First-principles data

cubic ZrCu2Cd (Fm-3m), face: (1 0 0)
functional: r²SCAN, with faces that a learned potential relaxed and DFT didn't
formation energy of a 5 nm particle, from slabs that a learned potential relaxed and DFT didn't: 0.071 eV per atom

orthorhombic barium ruthenate (BaRuO3) (Pmn2_1)
functional: r²SCAN, with faces that a learned potential relaxed and DFT didn't
formation energy of a 5 nm particle, from slabs that a learned potential relaxed and DFT didn't: -1.919 eV per atom